Be4Sn4P6BiSb (P1) | MGGAC | hole mass (harmonic mean over directions) 0.221 m_e
Bi5SbSe3Te6 (Cm) | LDA (remark: doubtful: the gap is so narrow that the bands may be inverted) | hole mass (harmonic mean over directions) 0.190 m_e
Ba5Sb2O2 (C2/m) | PBEsol+D3 | hole mass (harmonic mean over directions) 0.996 m_e
Cs2BaCdHgS4 (Cm) | MGGAC (remark: doubtful) | hole mass (harmonic mean over directions) 1.703 m_e
ZrAg2Cl6 (R-3) | PBEsol (remark: doubtful) | hole mass (harmonic mean over directions) 1.956 m_e
CsRbH2Br2Cl2 (C2) | SCAN+rVV10 (remark: doubtful) | hole mass (harmonic mean over directions) 1.455 m_e
TlLi2Cl3 (Immm) | mBEEF | hole mass (harmonic mean over directions) 0.931 m_e
Ge6TeSe2S3 (P1) | rev-vdW-DF2 | hole mass (harmonic mean over directions) 0.199 m_e | energy of mixing from Ge6TeSe5 and Ge6TeS5 in the Cm structure 3.531 meV/atom
Al4TeS5 (Imm2) | PBEsol (remark: doubtful) | hole mass (harmonic mean over directions) 2.064 m_e
Cd5SSe4 (Cm) | GLLB-SC | hole mass (harmonic mean over directions) 0.279 m_e
Ag2Zn2AlGaSe6 (P1) | PBEsol (remark: doubtful: the gap is so narrow that the bands may be inverted) | hole mass (harmonic mean over directions) 0.819 m_e
MgCN2 (I-42d) | r²SCAN (remark: doubtful) | hole mass (harmonic mean over directions) 4.101 m_e
InPbClI2 (Cmcm), sheet, 2 layers | rVV10 (remark: doubtful) | hole mass (harmonic mean over directions) 0.569 m_e
Nb2TaSe6H3 (Cm) | r2SCAN+D3(BJ) | hole mass (harmonic mean over directions) 1.023 m_e | shear modulus (Hill average) 34.76 GPa | Young's modulus (Hill average) 85.93 GPa | energy of mixing from TaSe2H and NbSe2H in the R3m structure -0.736 meV/atom | Poisson's ratio (Hill average) 0.236
HfAg2BaSe4 (I222) | r²SCAN | hole mass (harmonic mean over directions) 0.364 m_e
WSTe (Imm2) | r2SCAN+D3(BJ) | hole mass (harmonic mean over directions) 1.121 m_e
ZrTl2Br6 (R-3) | r2SCAN+rVV10 | hole mass (harmonic mean over directions) 1.422 m_e
ZnYPS (R-3m) | OFR2 | hole mass (harmonic mean over directions) 0.324 m_e
Li2BrI (Cm) | LDA (remark: doubtful) | hole mass (harmonic mean over directions) 1.181 m_e
BiHgCsF6 (P312) | r2SCAN+D4 (remark: doubtful) | hole mass (harmonic mean over directions) 5.208 m_e
BiTe2 (C2/m) | r2SCAN+rVV10 | hole mass (harmonic mean over directions) 0.150 m_e
GaAuTe2 (Ibam), 2D form, number of layers: 1 | PBEsol+D3 | hole mass (harmonic mean over directions) 0.246 m_e
SnTeS4 (Pmn2_1), 2D form, 4 ML | r2SCAN+D3(BJ) | hole mass (harmonic mean over directions) 0.561 m_e
PbMg2Se2Te (Cmc2_1) | EV93 | hole mass (harmonic mean over directions) 1.418 m_e
Bi2Sb2STe5 (Cm), 2D form, 2 ML | SCAN | hole mass (harmonic mean over directions) 0.346 m_e
AuCuGa2O4 (P-6m2) | PBEsol (remark: doubtful: the gap is so narrow that the bands may be inverted) | hole mass (harmonic mean over directions) 0.408 m_e
Mg6Zn3HgS2Te8 (Cm) | r²SCAN | hole mass (harmonic mean over directions) 0.363 m_e | energy of mixing from Mg3Zn2STe4 and Mg3Hg2STe4 in the R3m structure -4.981 meV/atom
Ba2Sr2Zn3F14 (P3) | PBEsol (remark: doubtful) | hole mass (harmonic mean over directions) 7.779 m_e
KLiCdO2 (C2/m) | r²SCAN (remark: doubtful) | hole mass (harmonic mean over directions) 2.308 m_e
MoW2S4Te2 (Cm) | rev-vdW-DF2 | hole mass (harmonic mean over directions) 0.904 m_e
MgSr2P2 (Cmc2_1) | rMGGAC | hole mass (harmonic mean over directions) 0.745 m_e
Au2CaGeS2Se2 (C2) | PBEsol+D3(BJ) | hole mass (harmonic mean over directions) 0.688 m_e